Computed values

Formula & Symmetry & Method & Result \\
\hline
TaFe4Ir & F-43m, No. 216 & r²SCAN & shortest Fe–Fe bond length 2.39 Å; dNN(Fe–Ir) 2.80 Å; dNN(Ta–Fe) 2.81 Å \\
Ca11InP9 & Iba2, No. 45 & r²SCAN & conduction-band effective mass 1.70 m₀ \\